Computed values

[HSE12s] Nb₄Co₅Ir₃ (No. 10) (remark: doubtful: the cell and its end members may not have kept one structure): ΔE_mix vs. Fd-3m NbCo₂ and Fd-3m NbIr₂ = -819.7 meV/atom